First-principles data

formula & symmetry & case & method & lattice constant a [Å] & mean distance from the doped site to its nearest neighbour [Å] & change in volume per atom [%] \\
\hline
Mg2SiO4 & Fd-3m & Se substituting for O, 1 in 16 & r2SCAN & 8.277 & 2.126 & 8.142 \\